DFT results

DD-r2SCANH gives ZnMoO4 [P2/c] a theoretical max. energy gap near EF of 4.011 eV and a theoretical E_LUMO − E_HOMO of 4.011 eV. Experiment gives it a band gap of 3.22 eV (wolframite).
r2SCAN+D3(BJ) gives a 2D sheet of HfTe5 [No. 8] (2-layer-thick film) (remark: doubtful) an E_vac − E_VBM of 4.80 eV.
DFT-r2SCAN gives a Sb-for-Cu substitution (Sb_Cu) in 2H delafossite CuAlO2 (1-in-8 replacement) a unit cell dimension a of 2.838 angstrom, a lattice parameter c of 11.61 angstrom, an average of the 2 shortest interatomic distances from the doping site of 2.113 angstrom and a change in cell volume per atom of 2.260 %.
DFT-r2SCAN gives BaZn2SiGeO7 [No. 11] (remark: doubtful) a hole eff. mass (directional harmonic avg.) of 2.941 m0.